When a vanadium-on-Si substitution in zinc-blende GeSi (ordered model, charge -1, 2 unpaired electrons) is calculated with r2SCAN meta-GGA, the direction-independent on-site spring constant k of vanadium is 12.2 eV/Å².
When an O atom (bonded to 3 Ga; 3.85 Å from the defect) (the higher in coupling of 2 such) at interstitial H (charge +1; as a hydroxyl; nearest metals Ga at 2.4 Å, Ga at 2.6 Å, In at 2.7 Å, Ga at 2.9 Å and Ga at 3.6 Å) in amorphous indium-gallium oxide (1:5 In:Ga) is calculated with LAK on r²SCAN geometries (remark: such values missed their lab check; a learned potential made the glass), the ¹⁷O C_Q is 5.79 MHz.
We ran r2SCAN meta-GGA on wurtzite Al0.75Sc0.25N with Y on 16.7% of the cation sites ((0001) film at +2% biaxial strain, one quasi-random Al28Sc12Y8N48 cell, single domain) (remark: not checked against measurements) and found that its e33 piezoelectric coefficient is 2.99 C m⁻², its e31 piezoelectric coefficient is -0.67 C m⁻², its e15 piezoelectric coefficient is -0.16 C m⁻² and its e31,eff of a substrate-clamped thin film is -2.81 C m⁻².
We ran r2SCAN meta-GGA on amorphous indium zinc oxide (1:1 In:Zn) with one O replaced by F (charge +1, as a fluoride ion, with F bonded to Zn at 1.94 Å, Zn at 2.11 Å, Zn at 2.11 Å) (remark: a learned potential made the glass) and found that its maximum harmonic wavenumber ν̃_max of the defect atoms, host held fixed is 422 cm^-1 and its Bader effective charge of that F is -0.80 e.